gas-phase reaction Zr(MeCp)2Me(OMe) + HF → Zr(MeCp)2F(OMe) + CH4 / ωB97M-V//PBE0-D3(BJ) (remark: not checked against measurements) / 298 K reaction enthalpy: -208.9 kJ/mol / Gibbs free energy of reaction at 298 K and 1 bar: -209 kJ/mol / Gibbs free energy of reaction at 500 K and 1 bar: -209 kJ/mol / Gibbs free energy of reaction at 700 K and 1 bar: -207 kJ/mol
gas-phase ligand exchange Rh(CH2CHCHCH2)Cp + AlCl3 → Rh(CH2CHCHCH2)Cl + AlCpCl2 / r2SCAN-D4//ωB97X-D3(BJ) (remark: not checked against measurements) / ΔH_r(T = 298 K): 141.4 kJ/mol
the gas-phase ligand exchange MoH2Cp2 + AlI3 → MoHCp2I + AlHI2 / r2SCAN-D4//ωB97X-D3(BJ) (remark: not checked against measurements) / ΔH_r(T = 298 K): 57.4 kJ/mol
gas-phase abstraction Ir(acac)(cod) + OH → Ir(cyclo[CH2CH2CHCHCH2CHCHCH])(acac) + H2O, acac: acetylacetonate, cod: 1,5-cyclooctadiene / PW6B95-D3(BJ)//ωB97X-D3(BJ) (remark: the same calculation in ωB97M-V missed its lab check on transition metals' reaction enthalpies) / ΔH_r(T = 298 K): -113.4 kJ/mol
gas-phase reaction Al(CH2CHCH2)Cl2 → AlHCl2 + CH2CCH2 / ωB97M(2)//PBE0-D3(BJ) (remark: not checked against measurements) / ΔH_r(T = 298 K): 169.0 kJ/mol
vapor-phase ligand metathesis of WCl5 with SiH2I2 giving WCl4I and SiH2ClI / CCSD(T)//ωB97X-D3(BJ) (remark: not checked against measurements; strong spin-orbit coupling is left out) / ΔH_r(T = 298 K): -22.7 kJ/mol
gas-phase reaction TiCp2Me2 + H2O → TiCpMe2(OH) + CpH / PBE0-D3(BJ) (remark: not checked against measurements) / 298 K reaction enthalpy: 10.1 kJ/mol / reaction entropy ΔS_r (298 K, 1 bar): 57 J/(mol K)
oxidative addition Ni(PF3)3(g) + HI(g) → NiHI(PF3)3(g) / PW6B95-D3(BJ)//ωB97X-D3(BJ) (remark: the same calculation in ωB97M-V missed its lab check on transition metals' reaction enthalpies; the path may end in a higher isomer of the product) / ΔH_r(T = 298 K): -68.5 kJ/mol
vapor-phase ligand metathesis of InCl3 with Zn(C2H5)2 giving In(C2H5)Cl2 and Zn(C2H5)Cl / PW6B95-D3(BJ)//ωB97X-D3(BJ) (remark: not checked against measurements) / ΔH_r(T = 298 K): -68.0 kJ/mol
gas-phase reaction BiH2Et → BiH3 + C2H4 / PBE0-D3(BJ) (remark: not checked against measurements) / 298 K reaction enthalpy: 112.7 kJ/mol / reaction entropy ΔS_r (298 K, 1 bar): 136 J/(mol K)
gas-phase reaction V(OiPr)4 → V(OH)(OiPr)3 + propene / PBE0-D3(BJ) (remark: not checked against measurements) / 298 K reaction enthalpy: 82.1 kJ/mol / reaction entropy ΔS_r (298 K, 1 bar): 187 J/(mol K)
gas-phase reaction GaH2(NMe2) → GaH + HNMe2 / r2SCAN-D4//PBE0-D3(BJ) (remark: not checked against measurements) / 298 K reaction enthalpy: 136.3 kJ/mol